DFT results

4H-SiC in P6₃mc, Ptᵢ, M_tot = 1 μ_B at q = -1, M_tot = 0 μ_B at q = -2
functional: HSE
E(-/2-) - E_VBM: 3.00 eV
E_CBM - E(-/2-): 0.14 eV

InGaZnO4 in P2/m, vacancy of Zn, with its cations ordered, net spin 1 μB at charge +1 and 0 μB at charge 0
functional: HSE
remark: one charge is never the lowest (negative U)
E(+/0) - E_VBM: 1.29 eV
E_CBM - E(+/0): 1.73 eV

GaAs, P_Ga, lowest-energy configuration for each charge state
functional: HSE
remark: the same atoms are lower as another defect
E(+/0) - E_VBM: 0.91 eV
pressure coefficient of the (+1/0) transition level relative to the valence band maximum: -23 meV/GPa
d[EC − ε(+1/0)]/dP: 140 meV/GPa

cubic SrTiO₃, Alᵢ
functional: DD-RSH-CAM + a hydrogenic model with r2SCAN's band mass
remark: a lower state may be missing; this method missed its lab check
E(3+/2+) - E_VBM: 4.27 eV
E_CBM - E(3+/2+): 0.00 eV
E(2+/+) - E_VBM: 4.27 eV
E_CBM - E(2+/+): 0.00 eV
E(+/0) - E_VBM: 4.27 eV
E_CBM - E(+/0): 0.00 eV